Calculated properties

According to HSE06, Al₂In₂P₃Sb (space group #25) has a highest phonon frequency at q = 0 for the cell used in the calculation of 396.4 cm⁻¹ and an In₄P₃Sb–Al₄P₃Sb mixing energy (Pmm2 endmembers as reference) of 17.52 meV atom⁻¹.